Computed values

the gas-phase reaction ZnCl(StBu) → ZnCl + StBu | ωB97M(2)//PBE0-D3(BJ) (remark: not checked against measurements) | bond dissociation enthalpy at 298 K 334.2 kJ/mol